Calculated properties

* Al3InO6 (R3): PBE cell length a 5.006 Å, unit cell dimension c 13.46 Å
* monoclinic NaOH (P21/m), neutral O vacancy (V_O), 24-atom supercell, referenced to the pure elements: LDA (remark: doubtful: it includes the strain energy of another functional's geometry) E_form 4.24 eV